Simulation summary

With RPBE, we obtain for an O vacancy near the interface of Si4O5N2 on Si(001) (4.7 Å into the amorphous Si4O5N2 from interface 1, total charge 0, reaction: among the atoms of Si-Si + a free H atom, a step that forms Si-H) (remark: one path at one site in one model; not checked against measurements) an energy of the final state relative to the neutral site alone and a free H atom of -2.50 eV.